DFT results

## Mg4SnSiO8 (F-43m)
SOGGA11 results
mean electronic relative permittivity: 3.359
long-wavelength refractive index (mean over directions): 1.833
birefringence (extraordinary less ordinary index): 0.000

## AlCaCl<sub>5</sub>FIn (No. 1)
PBEsol results
mean electronic relative permittivity: 3.235
long-wavelength refractive index (mean over directions): 1.799

## InAl2P2N (Imm2)
PBEsol results
remark: doubtful
mean electronic relative permittivity: 8.813
mean lattice thermal conductivity at 300 K: 26.02 W/(m K)
mean lattice thermal conductivity at 300 K with a single isotope of each element: 26.08 W/(m K)
long-wavelength refractive index (mean over directions): 2.969

## BeGeNa<sub>2</sub>S<sub>2</sub>Se<sub>2</sub> (No. 5)
PBEsol results
mean electronic relative permittivity: 5.492
long-wavelength refractive index (mean over directions): 2.344

## AlGaSTe<sub>2</sub> (No. 9)
r2SCAN results
mean electronic relative permittivity: 6.742
long-wavelength refractive index (mean over directions): 2.597

## Lu<sub>2</sub>O<sub>2</sub>Te (No. 164), at the lattice parameters of Lu<sub>2</sub>O<sub>2</sub>Se
r²SCAN+D3(BJ) results
remark: doubtful
mean electronic relative permittivity: 6.342
long-wavelength refractive index (mean over directions): 2.518

## ordered AlP<sub>0.6</sub>As<sub>0.4</sub> (No. 44)
PBEsol results
remark: doubtful
mean electronic relative permittivity: 8.780
mean lattice thermal conductivity at 300 K: 32.87 W/(m K)
mean lattice thermal conductivity at 300 K with a single isotope of each element: 32.87 W/(m K)
long-wavelength refractive index (mean over directions): 2.963

## Cl<sub>4</sub>Cs<sub>2</sub>I<sub>2</sub>Te (No. 139), under 4.5 GPa
LDA results
mean electronic relative permittivity: 5.638
long-wavelength refractive index (mean over directions): 2.374

## F<sub>2</sub>La<sub>3</sub>LuN<sub>2</sub>Se<sub>2</sub> (No. 8)
r2SCAN results
mean electronic relative permittivity: 5.528
long-wavelength refractive index (mean over directions): 2.351

## ScSeH (P-6m2)
PBEsol results
remark: doubtful
mean electronic relative permittivity: 14.28
long-wavelength refractive index (mean over directions): 3.780

## ordered CdSn<sub>0.5</sub>Ge<sub>0.5</sub>P<sub>2</sub> (No. 82)
PBEsol results
remark: doubtful
mean electronic relative permittivity: 13.00
mean lattice thermal conductivity at 300 K: 13.79 W/(m K)
lattice thermal conductivity across the c axis at 300 K: 14.03 W/(m K)
lattice thermal conductivity along the c axis at 300 K: 13.31 W/(m K)
mean lattice thermal conductivity at 300 K with a single isotope of each element: 14.53 W/(m K)
long-wavelength refractive index (mean over directions): 3.606

## K3RbGe2As4 (Cm), +2% uniaxial strain along [100], other dimensions held
r2SCAN results
remark: doubtful
mean electronic relative permittivity: 5.996
long-wavelength refractive index (mean over directions): 2.449